Computed values

Task: estimate the r2SCAN result for Ta2AuZn (Cmm2).
Answer: mean Bader basin volume (Ta) 16.8 Å³, mean Bader basin volume (Au) 19.4 Å³ and mean Bader basin volume (Zn) 14.0 Å³